Within MACE-MPA-0 (machine-learned potential), monoclinic B3Al3As3Bi2Sb in Cm, #8 is found to have a Voigt–Reuss–Hill shear modulus of 29.90 GPa, a modulus of elasticity (Hill average) of 78.31 GPa, a Poisson's ratio ν_H in the Hill approximation of 0.309, a polycrystalline longitudinal elastic wave velocity v_l of 4.413 km/s, an aggregate shear-wave velocity V_S of 2.319 km/s and an elastic-constant Debye temperature T_D of 276.2 K.
Within MACE-MPA-0 (machine-learned potential), monoclinic MoPt5 in Cm, #8 (biaxially strained by +3% in the (001) plane) is found to have an atomic volume of 16.0 Å³/atom.
Within r2SCAN+rVV10, monoclinic Sc7AlN8 in C2/m, #12 (remark: doubtful: it includes the strain energy of another functional's geometry) is found to have an E_form of -2.13 eV/atom.
Within r2SCAN+rVV10, AlCl3 in R-3 (on the lattice of FeCl3) (remark: doubtful) is found to have an electron band mass of 0.53 m0.
orthorhombic GeSc2Te4 in F222, #22 was studied in SevenNet-0 (machine-learned potential), where its atomic volume equals 29.6 Å³/atom.
Within PBEsol, rhombohedral Pb5C3Ge2 in R3m, #160 is found to have a mass density of 8.916 g/cm³, an average nearest-neighbor distance of 2.457 Å, a length of lattice vector a of 3.693 Å, a lattice parameter c of 57.59 Å and a Pb-site bond distance averaged over the first neighbor shell of 2.797 Å.
monoclinic DyFeAs3 in C2/m, #12 was studied in PBE, where its atomic volume equals 18.8 Å³/atom.
cubic Sr2VReO6 in Fm-3m, #225 was studied in AM05, where its net magnetization equals 0.00 μ_B/atom.
monoclinic Hf2TiNiSi4 in Pm, #6 (shear strain of +5.4% between the [100] and [010] directions) was studied in r2SCAN, where its average nearest-neighbor distance equals 2.414 Å, its shortest center-to-vertex distance in the Ni coordination polyhedron equals 2.215 Å and its maximum distance from Ni to its first-shell neighbors equals 2.283 Å.
Within PBE, hexagonal ZrNbN2 in P-6m2, #187 ([11-20] axis strained uniaxially by +1.5%) is found to have a lowest Γ-point phonon frequency excluding acoustic modes (imaginary reported as negative) of 147.1 cm^-1.
rock-salt ScBi was studied in PBEsol, where its atomic volume equals 26.4 Å³/atom.
hexagonal Mn6IrNi in P-6m2, #187 was studied in PW91, where its E_form equals -0.13 eV/atom.